{"compound": "Ba4FeTi2O10", "space_group": "Cmce", "method": "r2SCAN+U", "valence band effective density of states Nv at 300 K [cm^-3]": 7e+20, "energy offset ΔE to the next same-spin valence band [eV]": 0.00, "absolute energy difference between the majority- and minority-spin VBMs [eV]": 0.46}